Computed values

Rh by DFT-r2SCAN → calculated density 12.46 g/cm3, energy relative to the most stable decomposition products 0 meV per atom, cohesive energy 5.44 eV atom⁻¹, density of states at the Fermi level 1.24 per eV per atom [lab value: density = 12.41 g/cm³ (ccp, 293 K), cohesive energy = 554 kJ/mol (0 K)]
Bi3Te2Se (P-3m1, no. 164) by r2SCAN+rVV10 → ΔEf -0.28 eV atom⁻¹
La6Ir3Ga (P2_1/m, no. 11) by DFT-r2SCAN → calculated density 8.20 g/cm3, energy relative to the most stable decomposition products 25 meV per atom, cohesive energy 5.48 eV atom⁻¹, density of states at the Fermi level 0.60 per eV per atom
Rh2O3 (R-3c), (01-12) surface by DFT-r2SCAN → E_vac − E_VBM 5.02 eV
SrAl4O7 (C2/c, no. 15) by DFT-HSE06 → HSE06 conduction-band complexity factor 1, smallest principal electron effective mass (HSE06) 0.42 m₀, maximum eigenvalue of the electron effective mass tensor at the HSE06 level 0.45 m₀, HSE06 minimum direct CB1–CB2 splitting near the CBM 2.46 eV, assured Nv*K* for electrons (HSE06) 1, assured HSE06 electron DOS effective mass 0.43 m₀
Dy6Ni2Sn (Immm, no. 71) by r2SCAN+rVV10 → elongation of the equilibrium morphology 1.08, degree of flatness of the equilibrium particle shape 1.014, surface area fraction of the dominant form on the equilibrium crystal shape 25 %, weighted surface energy of the Wulff shape 1.29 J m-2, sphericity of the Wulff shape 0.97
YZrBi (I4/mmm, no. 139), compare: mixture by RPBE against the same mixture relaxed again → ΔE_RPBE vs. competing-phase mixture 48 meV per atom
Mg2As2O7·2H2O (P2_1/c, no. 14), Li at an interstitial site (Li_i) by DFT-r2SCAN → relaxation volume Ω_rel of an interstitial lithium atom 12.1 Å3, difference in total cell magnetic moment (with minus without one interstitial Li atom) 0.00 μ_B
PbRu3O8 (Immm) by DFT-r2SCAN → volume per atom 11.4 Å3/atom
CaRuO3 (Pnma), (201) surface by DFT-r2SCAN → vacuum work function 3.82 eV
YNb3O9 (C2/c) by DFT-r2SCAN → ΔEf -2.99 eV atom⁻¹
Mo2N (I4_1/amd, no. 141), (001) slab, slab: large by RPBE → Ead of H using RPBE -0.27 eV, energy of adsorption of OH (GGA-RPBE) -0.67 eV, RPBE adsorption energy of H relative to that of OH 0.40 eV
L12 ScPd3 (Pm-3m) by DFT-r2SCAN → magnetic moment per atom 0.00 μB per atom
TiN by DFT-r2SCAN → minimum plasma frequency over all directions 7.86 eV, intraband plasma frequency maximised over crystal directions 7.86 eV, a-axis plasma frequency 7.86 eV, plasma frequency along the b axis 7.86 eV, plasma frequency along the c axis 7.86 eV, r.m.s. velocity on the Fermi surface 7.40 10⁵ m/s
Zr2RhAu3 (P4/mmm, no. 123), (103) slab by DFT-r2SCAN → vacuum work function 4.06 eV
Ag2CdGeS4 (Pna2_1, no. 33), neutral S vacancy defect (Vac_S), S-rich by DFT-r2SCAN → energy of formation 1.94 eV
Bi24RhAs7S48 (P1, no. 1) by r2SCAN+rVV10 → modulus of elasticity in shear 13 GPa, Young's modulus E 34 GPa
Mn2RhTe6 (C2/m, no. 12) by r2SCAN+rVV10 → ΔEf -0.41 eV atom⁻¹
Sr5Fe5O14 (Pmmm) by DFT-r2SCAN (remark: the magnetic order is undecided) → highest magnetic moment on any atom 3.39 μ_B, net magnetization 0.00 T, Fermi-level spin polarization magnitude 0.00 %, magnetic energy difference ΔE = E_other − EFM (lowest-energy other order) -32 meV per magnetic atom
MgIn2Te4 (I-4, no. 82) by HSE06+D3 → calculated bandgap 2.06 eV
orthorhombic YF3 (Pnma, no. 62), Se at an interstitial site (Se_i) by the study of a defect (r2SCAN, against HSE06's band edges) → defect formation energy at mid-gap under the most favorable growth conditions 6.03 eV, interstitial formation energy at mid-gap (elemental reference) 6.03 eV
SrMn4O8 (P2_1/c, no. 14) by DFT-r2SCAN → bulk elastic modulus 89 GPa
TiNiZn2 (Fm-3m), (110) surface, no spin by DFT-r2SCAN → vacuum work function 4.48 eV
Mn3Ni (P6_3/mmc, no. 194) by DFT-r2SCAN → ΔEf -0.12 eV atom⁻¹
Na6LiBa2 (C2/m, no. 12), (11-1) slab by r2SCAN+rVV10 → specific surface energy 0.33 J m-2
Cd8Ga7SbP8S8 (P1, no. 1) by r2SCANh → calculated bandgap 1.39 eV
Ba2BiIrO6 (R-3, no. 148) by DFT-HSE06 → calculated bandgap 1.23 eV
Mn2Ge3O8 (C2/m, no. 12), (100) slab by r2SCAN+U → E_vac − E_VBM 4.44 eV
YSc4Zr (Amm2, no. 38), (001) slab by DFT-r2SCAN → specific surface energy 1.15 J m-2
Ag8Hg3Sn4TaSe16 (P1, no. 1) by r2SCAN+rVV10 → calculated density 6.49 g/cm3, energy relative to the most stable decomposition products 90 meV per atom, cohesive energy 3.16 eV atom⁻¹
CdZn2Te2S (Cmc2_1, no. 36) by HSE06 with spin-orbit coupling where it matters, averaged at 300 K, over all directions → avg. mh* at the HSE06 level 0.51 m₀
TiHg (P4/mmm, no. 123) by DFT-r2SCAN → bulk elastic modulus 113 GPa